Simulation summary

Within MACE-MPA-0 (machine-learned potential), AlLaOTe2 (Pca21) is found to have an E_f of -1.73 eV/atom. Within DFT-LDA, YSc5AlN7 (R3m) (remark: doubtful: it includes the strain energy of another functional's geometry) is found to have an E_f of -2.18 eV/atom. MgLaSn2 (P4/mmm) was studied in SCAN, where its E_f equals -0.63 eV/atom. Within GGA-PBEsol, CuGaRh2 (Fm-3m) is found to have an E_f of -0.37 eV/atom. Within AM05, InO3Sb (R3m) is found to have an E_f of -1.35 eV/atom. Within r²SCAN, Au3Ca2Pt (R-3m) is found to have an E_f of -0.75 eV/atom. Within r²SCAN, AgInSTe (I212121) is found to have an E_f of -0.46 eV/atom. Hf3NbRh2 (P4/mmm) was studied in rev-vdW-DF2, where its E_f equals -0.60 eV/atom. Ru2WZn (Fm-3m) was studied in revTPSS, where its E_f equals -0.12 eV/atom. Within AM05, Hf2Mo3VC6 (P3m1) (remark: doubtful: it includes the strain energy of another functional's geometry) is found to have an E_f of -0.37 eV/atom. Within PET-OMat-S (machine-learned potential), ordered Mg1.5Zn0.5Si (Pn-3m) is found to have an E_f of -0.07 eV/atom. Within GGA-PBEsol, AgCuSb (P4/nmm) is found to have an E_f of 0.07 eV/atom.